Calculated properties

According to HSE, an O vacancy (charge +1; the missing O was bonded to 3 In and 1 Zn; nearest metals In at 1.8 Å, In at 2.2 Å, Zn at 2.2 Å, In at 2.8 Å and In at 3.6 Å) in a-InZnO (In:Zn = 2:1) (remark: not checked against measurements; a learned potential made the glass; it may ionize in a larger cell) has an energy measured from the midpoint of the two neighbouring charge states' energies (never thermodynamically stable if positive) of 1.45 eV. At the HSE06 on r2SCAN geometries level, an O atom (neighbours Ga at 2.10 Å (which has 4 O), In at 2.13 Å (6 O), In at 2.28 Å (5 O), In at 2.29 Å (7 O); 3.08 Å from the defect) at an O vacancy (charge +1; the missing O was bonded to 1 In and 2 Ga; nearest metals Ga at 1.7 Å, Ga at 1.7 Å, In at 2.6 Å, In at 3.6 Å and In at 3.9 Å) in a-InGaO (In:Ga = 1:1) (remark: a learned potential made the glass; this form is never the stable one in HSE06) shows a s-orbital spin population in the atom's PAW sphere of 0.005 electrons and a spin-up minus spin-down p occupancy of the atom's PAW sphere of 0.052 electrons. At the transition-state theory on ωB97M-V//PBE0-D3(BJ) level, the gas-phase reaction HfCp2Me2 + HF → HfCp2MeF + CH4 (remark: not checked against measurements; the reactants first form a complex; the barrier from the reactants' complex may be much higher) shows a log10(k_obs/s⁻¹) under pseudo-first-order conditions, 100 Pa co-reactant, 200 °C of 2.1, a log10(k_obs/s⁻¹) under pseudo-first-order conditions, 100 Pa co-reactant, 300 °C of 2.1 and a log10(k_obs/s⁻¹) under pseudo-first-order conditions, 100 Pa co-reactant, 400 °C of 2.2. At the HSE06 on r2SCAN geometries level, an O atom (bonded to 2 In and 2 Ga; 2.54 Å from the defect) at an O vacancy holding one H (charge +1; as H on metal; the missing O was bonded to 2 In and 2 Ga; nearest metals Ga at 1.9 Å, In at 2.2 Å, Ga at 2.6 Å, In at 2.8 Å and In at 3.5 Å) in a-InGaZnO4 (cooling rate 270 K/ps) (remark: such values missed their lab check; a learned potential made the glass) shows an oxygen-17 quadrupolar coupling C_Q of 1.76 MHz. At the PBE0-D3(BJ)//ωB97X-D3(BJ) level, S atom loss from gaseous ReS2 to form ReS (remark: not checked against measurements; a ground state's spin is unsure) shows a bond cleavage energy at 0 K of 5.03 eV. According to HSE06 on r2SCAN+rVV10 geometries, tetragonal P42/nmc HfO2 (film constrained in plane to the (101) net of the polar phase, biaxially strained by 0%, in its own energetically favored orientation) (remark: the same calculation in r2SCAN+rVV10 missed its lab check) has a relative energy (polar Pca2_1 film = 0) of 79.7 meV per formula unit. At the HSE level, H_i in a-In-Ga-Zn-O (In:Ga:Zn = 1:2:1) (mean of 3 sites, each with 1 In nearest neighbours) (remark: a learned potential made the glass; not checked against measurements; in r2SCAN it would probably ionise first at some sites) shows an E_a,min of a single metal-to-metal H hop, q = -1 of 0.76 eV. At the GGA-PBEsol level, O_i in an a-HfO2 stack with TaN(001) electrodes on both sides (located in the electrode at a distance of 3.3 Å from interface #1, areal concentration 8.0×10¹³ cm⁻²) (remark: one site in one model) shows a Q_Bader(O) of -1.23 e. At the binary-encounter-Bethe (BEB) theory on Hartree-Fock orbitals with an ωB97M-V threshold level, gaseous AsH2Me (name: methylarsine) (remark: not checked against measurements) shows a total electron-impact ionization cross section Q_ion(70 eV) of 7.75 Å², a total electron-impact ionization cross section Q_ion(100 eV) of 7.28 Å², a total electron-impact ionization cross section Q_ion(200 eV) of 5.47 Å², a total electron-impact ionization cross section Q_ion(500 eV) of 3.07 Å² and a total electron-impact ionization cross section Q_ion(1000 eV) of 1.83 Å². At the RPBE//rev-vdW-DF2 level, SiClOH(ads) → SiOH(ads) + Cl(ads) on Si-terminated tetragonal MoSi2(112) (remark: not checked against measurements; the surface itself rearranges) shows a reaction energy relative to isolated adsorbed species, without coadsorbate interactions of -0.28 eV. At the ωB97M-V without VV10//ωB97X-D3(BJ) level, gaseous Fe(NO)2 (name: dinitrosyliron) (remark: not checked against measurements; spin-contaminated) shows a mean static electronic polarizability ⟨α⟩ of 9.23 Å^3. According to rev-vdW-DF2, the elementary reaction Ru(acac)3(ads) → Ru(CH3C(O)CHC(CH2)O)(acac)2(ads) + H(ads) on the Ru(10-11) surface (acac: acetylacetonate) (remark: this method missed its lab check; the barrier may be far too high, as the path may not begin at the reactant's lowest pose) has a transition-state energy referenced to the vapor-phase reactant of -5.06 eV. At the RPBE on r2SCAN geometries level, vacancy-mediated migration of Ru in N1 Nb1 in P-6m2 (N-site species + V_N pair, chemical-potential range cut off by elemental precipitation or spontaneous vacancies, stability against other compounds not imposed) (remark: the same calculation in r2SCAN missed its lab check; may not be converged with the cell's size; a lower path may be missing; diffusion in real samples may be far faster) shows a Nb-rich activation energy for diffusion via equilibrium vacancies of 3.16 eV and a N-rich activation energy for diffusion via equilibrium vacancies of 5.07 eV. At the PBEsol on r2SCAN+rVV10 geometries level, V_O at the 180° (010) domain wall in orthorhombic Pca2_1 Hf0.5Zr0.5O2 (one defect of charge +2 per 53 Å² of wall, located at (0.25, 0.25, 0.25) of the non-polar parent cell, 4-coordinate oxygen site, cation species alternating plane by plane along c, tetragonal pattern conserved, polar layers in registry) (remark: not checked against measurements; the wall slides freely from some places; uncorrected for its images' field, which can attract the wall) shows a defect–domain-wall binding energy (positive = attractive) of 0.737 eV. According to r²SCAN, the Ti_Al–S_Al pair (with S off-center) in Al in Fm-3m (supercell with 108 lattice sites) has a Ti–S separation in the most stable configuration found of 2.47 Å. At the r2SCAN-D4//ωB97X-D3(BJ) level, the gas-phase protolysis NbBr5 + HI → NbBr4I + HBr (remark: the same calculation in ωB97M-V missed its lab check on activation energies) shows a singlet TS enthalpy relative to isolated reactants (T = 298 K) of 13.5 kJ/mol. At the PBEsol + non-self-consistent spin-orbit coupling on rescaled r2SCAN geometries level, an isolated [100] wire in vacuum, 1.52 nm in diameter, of Nb in Im-3m (33-atom repeat unit) (remark: functionals differ widely on its moments; its moments gain little, and may vanish with more k-points) shows a density of states at the Fermi level of 1.40 states/(eV atom). At the ωB97X-D3(BJ) level, gaseous CoOF2⁺ (triplet, cation of: difluorooxocobalt) (remark: lacks the spin-orbit correction) shows a zero-point energy of 0.136 eV. At the r²SCAN level, Cl-for-O substitution in the amorphous Al2O3 layer of an Ru(0001)-electrode stack (N = 10.5×10¹³ cm⁻², 2.0 Å from the electrode's outermost plane at interface 1, site with 2 Al and 1 Ru bonds) (remark: one site in one model; the defect moves or rebonds away from this site) shows a Bader electron transfer from the defect to the electrode of 0.69, a nearest-neighbour distance of the Cl atom (Cl–Ru) of 2.47 Å and a Q_Bader(Cl) of -0.54 e. At the HISS level, V_Si in quartz (SiO2) in P3221 (N↑ − N↓ equivalent to 1 μB at q = -3 and 0 μB at q = -4, higher-lying local minimum at q = -3) (remark: an unsure charge correction; such values missed their lab check) shows an effective mode energy in charge state -3, one-dimensional -3/-4 configuration coordinate of 42 meV, a ΔE_rel at q = -4, initial geometry q = -3 of 1.40 eV, a Huang-Rhys parameter for charge state -4, from the relaxed geometry of charge state -3 of 25, an effective mode energy in charge state -4, one-dimensional -3/-4 configuration coordinate of 47 meV and an emission FWHM at 0 K for electron capture in charge state -3 of 0.70 eV. At the optB88-vdW//rev-vdW-DF2 level, Mo(NH)F3(ad) → MoNF3(ad) + H(ad) on β-Mo2N(001) (Mo/N-terminated) (remark: the same calculation in rev-vdW-DF2 missed its lab check) shows a barrier height from the adsorbed reactant to the transition state of 1.12 eV. According to r2SCAN+rVV10, polar orthorhombic (Pca21) ZrO2 with Mg on 3.12% of the cation sites and compensating vacancies on 1.56% of the O sites ((111) film at 0% biaxial strain, one quasi-random Zr31MgO63 cell, uniform polarization reversal with the polar and spacer layers swapping roles) (remark: not checked against measurements) has a ferroelectric switching energy barrier of 42.7 meV per formula unit, an energy of the switched state referenced to the as-built state, dopants staying on the same sites of 19.3 meV per formula unit, a spontaneous polarization P_s (half the switched charge along c) of 50.0 μC cm⁻² and a spontaneous polarization along the film normal of 29.2 μC cm⁻². According to PW6B95-D3(BJ)//ωB97X-D3(BJ), the gas-phase ligand-exchange reaction TiBr4 + SiCl4 → TiBr3Cl + SiBrCl3 (remark: not checked against measurements) has a Δ_rH(298 K) of 8.2 kJ/mol. At the transition-state theory on HSE06-D3(BJ)//r2SCAN+rVV10 level, aniline adsorbed on β-Si3N4(0001) slab with surface densities of 6.0 nm⁻² for Cl and 6.0 nm⁻² for NH (supercell area of 1.50 nm²) (remark: not checked against measurements) shows a decadic logarithm of the molecular desorption rate constant in s⁻¹ at 150 °C of 12.2 and a decadic logarithm of the molecular desorption rate constant in s⁻¹ at 250 °C of 13.0.